Calculated properties

Crystal, Symmetry, Functional, Reflectivity for light of wavelength 450 nm [%], Reflectivity for light of wavelength 550 nm [%], Reflectivity for light of wavelength 633 nm [%], Reflectivity for light of wavelength 650 nm [%]
Ba3Ta2S7, No. 65, r2SCAN+rVV10, 30, 24, 21, 20